Computed values

Formula & System & Method & Remark & Result \\
\hline
melt-quenched amorphous InGaZnO4 (quench rate 270 K/ps) & O atom (neighbours Ga at 1.82 Å (which has 4 O), In at 2.03 Å (4 O), Zn at 2.18 Å (3 O); 1.95 Å from the defect) at an O vacancy holding one H (charge 0; as H on metal; the missing O was bonded to 1 In, 1 Ga and 1 Zn; nearest metals Zn at 1.4 Å, Ga at 2.0 Å, In at 3.0 Å, In at 3.2 Å and Ga at 3.3 Å) & HSE06 on r2SCAN geometries & a learned potential made the glass; it may ionize in a larger cell; this form is never the stable one in HSE06 & local s spin magnetization inside the PAW sphere 0.006 electrons; p component of the local spin magnetization in the PAW sphere 0.093 electrons \\
OCH3-terminated α-cristobalite SiO2(101) (4.9 OCH3/nm²) & surface Si atom (bonded to 4 O; 2.8 Å below the surface's top heavy atom; one of 4 alike) & PBEsol ΔSCF on r2SCAN+rVV10 geometries & its lab check passed, but had no case like this & Si 2p3/2 core-electron binding energy (CEBE) relative to vacuum after calibration to a single measured line 107.25 eV; Si 2p3/2 relative binding energy (substrate line set to zero) -0.14 eV \\
AlCl3 adsorbed on hydroxylated m-HfO2(001), 7.6 bridging OH nm⁻² & adsorbed without dissociation, 0.95/nm² & RPA@PBEsol//r2SCAN+rVV10 & not checked against measurements; counts from the monomer, though the vapour can be largely dimers; at best metastable, as a reacted form is lower in r2SCAN+rVV10 & adsorption energy (negative if bound) -2.55 eV \\
H interstitial in amorphous In-Ga-Zn-O (In:Ga:Zn = 2:1:1) & - & HSE06 (relaxed in HSE06) & a learned potential made the glass; not checked against measurements; the RPA puts such levels lower in energy; some of its traps are shallow in r2SCAN, and may ionise in a larger cell & sample-to-sample standard deviation of the ε(+1/-1) charge transition level, each charge state at its most stable site 0.19 eV \\
WCl6 adsorbed on silicon (100)-(2×1) terminated with one Cl per dimer atom & adsorbed without dissociation, 0.85/nm² & r2SCAN+rVV10 & - & deformation energy of the surface 0.00 eV; deformation energy of the adsorbate 0.00 eV; interaction energy of the deformed adsorbate and surface -0.36 eV; adsorption energy contribution from nonlocal vdW correlation -0.28 eV \\
CO-precovered Ru(0001) (5.9 CO per nm²) with adsorbed Ru(PF3) & in-plane cell area 1.02 nm² & optB88-vdW//rev-vdW-DF2 & the same calculation in rev-vdW-DF2 missed its lab check on clean surfaces; a bond is so stretched that an adsorbate may be little more than its pieces; a ligand is bound by another atom than usual & shift in adsorption energy vs. the clean surface (positive if weaker) 0.42 eV \\
OH-terminated amorphous Al2O3 (7.2 OH nm⁻²) & reaction [C4H12NSi]* + Mo(PhEt)2 → [C4H12NSi]Mo(PhEt)* + PhEt (Mo(PhEt)2 = bis(ethylbenzene)molybdenum) at a full inhibitor layer of bis(dimethylamino)dimethylsilane (bound by SiMe2(NMe2)2 + H* → SiC4H12N* + C2H7N; 1.8 per nm²), 1.11 nm² supercell, gas pressure 10 Pa & transition-state theory on optB88-vdW//r2SCAN+rVV10 & not checked against measurements; crowded by its periodic images; from a constrained structure, not a true saddle; one patch of a glass that a learned potential made; the slab has a lower form; with estimated vibrations & log10 of the net turnover frequency in s⁻¹ at 150 °C, neglecting competing reactions -20.2; log10 of the net turnover frequency in s⁻¹ at 250 °C, neglecting competing reactions -16.1; log10 of the net turnover frequency in s⁻¹ at 350 °C, neglecting competing reactions -13.3 \\